First-principles data

HSE run on Pt₃InSb (space group P6̄m2) finished: lowest optical phonon frequency at Γ (imaginary shown as negative) = 42.58 cm^-1
mTASK run on VCo (space group Pm3̄m) finished: DOS near E_F (about ±0.2 eV) = 0.444 states/eV per atom, Fermi velocity averaged over the Fermi surface = 3.071 10⁵ m/s, degree of spin polarisation around E_F = 70.61 %, largest single-site spin moment (m_max) = 1.637 Bohr magnetons
PET-OMat-S (machine-learned potential) run on purple gold (AuAl₂) finished: lowest optical phonon frequency at Γ (imaginary shown as negative) = 203.3 cm^-1
GGA-PBEsol run on B4P2AsSb (space group P-4m2) finished: formation energy per atom = -0.05 eV atom⁻¹
GGA-PBEsol run on Hf2GaSi3 (space group R-3m) finished: bulk modulus K = 134 GPa
optPBE-vdW run on V₅Si (space group Cmmm), at 4.5 GPa finished: V/N = 13.0 Å3/atom
r2SCAN+SOC run on Li₂Pb₂Se₃ (space group C2/m) finished: theoretical min. direct gap = 1.099 eV
GGA-PBEsol run on HgBe4S5 (space group I-4m2) finished: G_VRH = 48.42 GPa, VRH-averaged elastic modulus E = 122.9 GPa, elastic constant C11 = 159.3 GPa, elastic constant C12 = 33.48 GPa, elastic constant C13 = 66.47 GPa